formula	symmetry	system	functional	remark	result
zinc-blende GaP	-	Cd incorporated on the Ga sublattice complexed with Mg incorporated on the Ga sublattice, charge -1, spin 1/2, about Cs symmetry, nucleus: P with 3 Ga at 2.33 to 2.35 Å and 1 Cd at 2.52 Å, 3.92 Å from the atom with the most spin	HSE06 hybrid DFT	the isotropic part lacks core polarization	isotropic ³¹P hyperfine coupling a 74.0 MHz; axial ³¹P hyperfine coupling b (A∥ = a + 2b) 56.0 MHz
α-Al2O3	R-3c	Ca on Al's site next to a vacancy of O, charge +2, spin 1/2, about C1 symmetry, nucleus: Al with 6 O at 1.84 to 2.02 Å, 2.02 Å from the atom with the most spin	HSE06 hybrid DFT	the isotropic part lacks core polarization	isotropic ²⁷Al hyperfine coupling a -11.8 MHz; axial ²⁷Al hyperfine coupling b (A∥ = a + 2b) 0.96 MHz